Calculated properties

* Ge1 Nb1 V2 in Ama2: DFT (PBEsol) wavenumber of the lowest-lying optical phonon at the Brillouin zone centre (negative if imaginary) 109.4 cm⁻¹
* Ge3 Zr1 in Cmcm: PET-MAD-S 1.6 (machine-learned potential) wavenumber of the lowest-lying optical phonon at the Brillouin zone centre (negative if imaginary) 55.51 cm⁻¹
* C4 O1 Sn5 in R-3m: MACE-MPA-0 (machine-learned potential) wavenumber of the lowest-lying optical phonon at the Brillouin zone centre (negative if imaginary) -140.0 cm⁻¹
* Nb1 Pd5 Si1 in P4/mmm: DFT (PBEsol) wavenumber of the lowest-lying optical phonon at the Brillouin zone centre (negative if imaginary) 104.2 cm⁻¹
* ScCu2TaO6 in R3: PET-OMat-S (machine-learned potential) wavenumber of the lowest-lying optical phonon at the Brillouin zone centre (negative if imaginary) -172.5 cm⁻¹
* ordered Sn0.0625Ge0.875Si0.0625 in R3m: PET-MAD-S 1.6 (machine-learned potential) wavenumber of the lowest-lying optical phonon at the Brillouin zone centre (negative if imaginary) 28.33 cm⁻¹
* ordered Mg0.75Zn0.25Se0.5Te0.5 in R3m: PET-OMat-S (machine-learned potential) wavenumber of the lowest-lying optical phonon at the Brillouin zone centre (negative if imaginary) 31.37 cm⁻¹
* TiCr2B4 in Immm: MACE-MPA-0 (machine-learned potential) wavenumber of the lowest-lying optical phonon at the Brillouin zone centre (negative if imaginary) 205.7 cm⁻¹
* C1 Cr2 Ta1 in Cmmm: DFT (PBEsol) wavenumber of the lowest-lying optical phonon at the Brillouin zone centre (negative if imaginary) 136.3 cm⁻¹
* Sr2MgGa2As4 in C2/m: MACE-MPA-0 (machine-learned potential) wavenumber of the lowest-lying optical phonon at the Brillouin zone centre (negative if imaginary) 34.37 cm⁻¹
* Ir3RhCo6 in P3m1: MACE-MPA-0 (machine-learned potential) wavenumber of the lowest-lying optical phonon at the Brillouin zone centre (negative if imaginary) 35.66 cm⁻¹
* Fe2 Rh5 Si1 in Pbam: DFT (PBEsol) wavenumber of the lowest-lying optical phonon at the Brillouin zone centre (negative if imaginary) 75.24 cm⁻¹
* Ga2 Mg6 Zn1 in P-62m: SevenNet-l3i5 (machine-learned potential) wavenumber of the lowest-lying optical phonon at the Brillouin zone centre (negative if imaginary) 56.69 cm⁻¹
* Pb2 S1 Se2 Zn1 in Cmc2_1: PET-MAD-S 1.6 (machine-learned potential) wavenumber of the lowest-lying optical phonon at the Brillouin zone centre (negative if imaginary) 35.41 cm⁻¹
* Co2 Ni1 Ti1 in P4/mmm: DFT (PBEsol) wavenumber of the lowest-lying optical phonon at the Brillouin zone centre (negative if imaginary) 196.3 cm⁻¹
* Hf6Al2PN in C2/m: PET-OMat-S (machine-learned potential) wavenumber of the lowest-lying optical phonon at the Brillouin zone centre (negative if imaginary) 69.92 cm⁻¹
* NbS2, sheet, +1% uniaxial strain in its plane, at right angles to a shortest lattice vector: DFT (PBEsol) wavenumber of the lowest-lying optical phonon at the Brillouin zone centre (negative if imaginary) 227.9 cm⁻¹
* LaSn2NbO6 in R-3: SevenNet-0 (machine-learned potential) wavenumber of the lowest-lying optical phonon at the Brillouin zone centre (negative if imaginary) -59.05 cm⁻¹
* Ca4 O10 Sn3 in I4/mmm: rigid-ion Morse (force field) wavenumber of the lowest-lying optical phonon at the Brillouin zone centre (negative if imaginary) -50.56 cm⁻¹
* wurtzite ZnS, -3% (11-20) biaxial strain: Stillinger-Weber (force field) wavenumber of the lowest-lying optical phonon at the Brillouin zone centre (negative if imaginary) 111.2 cm⁻¹
* Li4 O1 S5 Sn2 in Cm: SevenNet-0 (machine-learned potential) wavenumber of the lowest-lying optical phonon at the Brillouin zone centre (negative if imaginary) 56.18 cm⁻¹
* C2 Mo1 Ta1 in P-6m2: DFT (PBEsol) wavenumber of the lowest-lying optical phonon at the Brillouin zone centre (negative if imaginary) 160.4 cm⁻¹
* Cd1 Hg2 S1 Te2 in I-4m2: optPBE-vdW wavenumber of the lowest-lying optical phonon at the Brillouin zone centre (negative if imaginary) 14.19 cm⁻¹
* Rb2InBiBr6 in Fm-3m: PET-OMat-S (machine-learned potential) wavenumber of the lowest-lying optical phonon at the Brillouin zone centre (negative if imaginary) -34.45 cm⁻¹
* Cu11 Rh1 in C2/m: DFT (PBEsol) wavenumber of the lowest-lying optical phonon at the Brillouin zone centre (negative if imaginary) 110.7 cm⁻¹
* Ge1 O5 Sc2 in C2/c, uniaxially strained by +2% along [010], zero transverse strain: DFT (PBEsol) wavenumber of the lowest-lying optical phonon at the Brillouin zone centre (negative if imaginary) 94.60 cm⁻¹, direction-averaged optical dielectric constant 3.996, n_∞ (orientational average) 1.999
* Br5 K3 Tl2 in I4/mmm: MACE-MPA-0 (machine-learned potential) wavenumber of the lowest-lying optical phonon at the Brillouin zone centre (negative if imaginary) 12.67 cm⁻¹
* Pb2TaO4 in I4/mmm: HSE06 hybrid DFT wavenumber of the lowest-lying optical phonon at the Brillouin zone centre (negative if imaginary) -67.24 cm⁻¹
* Lu2TaN3O in Immm: HSE06 hybrid DFT wavenumber of the lowest-lying optical phonon at the Brillouin zone centre (negative if imaginary) -266.6 cm⁻¹
* Co3 In3 Pd2 in P-62m: MACE-MPA-0 (machine-learned potential) wavenumber of the lowest-lying optical phonon at the Brillouin zone centre (negative if imaginary) 46.14 cm⁻¹
* C3H5NSe2 in P-1: rVV10 wavenumber of the lowest-lying optical phonon at the Brillouin zone centre (negative if imaginary) 35.49 cm⁻¹
* Al1 F6 Tl1 in R-3: vdW-DF-cx wavenumber of the lowest-lying optical phonon at the Brillouin zone centre (negative if imaginary) 119.8 cm⁻¹